Simulation summary

We ran LAK on Cs2RuCl2Br4 [I4/mmm] and found that its theoretical energy band gap is 0.4 eV.

As measured, CuFeS2 (chalcopyrite, I-42d) has a band gap of 0.53 eV (298 K). We ran PBEsol+DMFT on CuFeS2 [No. 115] and found that its theoretical energy band gap is 0.0 eV.